According to HSE06, a Zn vacancy near the interface of amorphous HfO2 on amorphous InGaZn4O7 (at a depth of 2.2 Å in amorphous InGaZn4O7 from interface 1) (remark: one site in one model; a metastable level; the glass itself may hold the carrier; the defect moves or rebonds away from this site; includes a wider rearrangement of the stack; this method missed its lab check) has a transition level above valence band of amorphous InGaZn4O7 (+1/0) of 1.86 eV.